| compound | space group | functional | result |
|---|---|---|---|
| CaBi2O4 | #8 | DFT-r2SCAN | r2SCAN band gap before spin-orbit correction 2.22 eV |
| Yb2Pt2Pb | #127 | DFT-r2SCAN | interband contribution to ε2 at 3 eV 12; interband contribution to ε2 at 5 eV 6.4 |
| La2Y2S3 | #12 | r2SCAN+rVV10 | B0 72 GPa |
| Fe6O7F5 | #1 | r2SCAN+U | n(Fe 3d) per atom summed over filled states 5.6; centre of gravity of the occupied Fe 3d states with respect to the top of the valence band -5.68 eV; n(O 2p) per atom summed over filled states 5.1; centre of gravity of the occupied O 2p states with respect to the top of the valence band -2.49 eV; n(F 2p) per atom summed over filled states 5.7; centre of gravity of the occupied F 2p states with respect to the top of the valence band -4.72 eV |